formula  space group  system  functional  result
Ag1 Sr5  C2/m, #12  -  DFT-r2SCAN  plasma frequency 2.14 eV; rms Fermi velocity 3.48 ×10⁵ m/s; resistivity times mean free path 42.7 ×10⁻¹⁶ Ω m²; lowest plasma frequency 1.57 eV; highest plasma frequency 2.48 eV; resistivity times mean free path along best axis 34.7 ×10⁻¹⁶ Ω m²
Ag1 Au1 Hf1  I4mm, #107  gold-197 Mössbauer spectra  DFT-r2SCAN  quadrupole splitting (Au) -0.65 mm/s; field gradient Vzz (Au) -6.12 ×10²¹ V/m²; field gradient's asymmetry (Au) 0.00